| compound | system | method | largest principal self-force constant with all other atoms frozen [eV/Å²] | middle eigenvalue of the on-site force-constant matrix with all other atoms held fixed [eV/Å²] | minimum principal value of the onsite force-constant tensor Φii (all other atoms clamped) [eV/Å²] |
|---|---|---|---|---|---|
| 4H-silicon carbide | Cl-C pair (Cl_C–C_Si), 4H polytype, charge 0, Cs symmetry, atom: the defect's C, with 3 C as neighbours | r²SCAN | 23.9 | 23.4 | 11.7 |